[r2SCAN meta-GGA] orthorhombic potassium lead manganese sulfide (K2PbMnS4) in I222: energy of formation = -0.93 eV per atom
[r²SCAN+U] hexagonal LaCrO4 (lanthanum chromate(V)) in P6_222: energy of formation = -2.73 eV per atom